DFT results

crystalline TaZrC2/amorphous ZrO2 gate stack, with 2 O/nm² at the interface / r2SCAN with HSE06 band edges (remark: a learned potential made the glass; doubtful) / hole Schottky barrier 3.004 eV
largely disordered Mg3Nb/amorphous HfO2 gate stack, with 4.5 O/nm² at the interface / r2SCAN with HSE06 band edges (remark: a learned potential made the glass; doubtful) / hole Schottky barrier 4.492 eV
amorphous Si0.6Al0.4O1.54N0.17 on 4H-SiC / r2SCAN with hybrid band edges (remark: a learned potential made the glass) / ΔEv (hole barrier) 2.618 eV
crystalline Ru on amorphous HfSiO4 / r2SCAN with HSE06 band edges (remark: a learned potential made the glass; doubtful) / hole Schottky barrier 4.121 eV